Calculations on rhombohedral Mg₁₀ZnO₁₁HF [R3m, #160] with hybrid DFT (HSE06) yield a theoretical band gap of 4.4 eV. With hybrid DFT (HSE06), we obtain for NiHfF7 [P21] a theoretical Eg (direct) of 3.11 eV and a theoretical band-gap energy (incl. SOC) of 3.11 eV.